Compound; Space group; System; Functional; Remark; Principal ²⁹Si hyperfine value (smallest in size) [MHz]; Principal ²⁹Si hyperfine value (middle in size) [MHz]; Principal ²⁹Si hyperfine value (largest in size) [MHz]
4H-silicon carbide; P63mc; pair made of sulfur incorporated on the carbon sublattice and a silicon-site vacancy (SC–VSi), 4H polytype, charge +1, spin 3/2, on the hexagonal site of Si and the quasi-cubic site of C, about Cs symmetry, nucleus: Si with 4 C at 1.85 to 1.89 Å, 1.85 Å from the atom with the most spin, mean of 2 alike; DFT-HSE06; "a state with opposed spins is lower; the ground state is unsure; the isotropic part lacks core polarization"; 10.6; 10.9; 11.3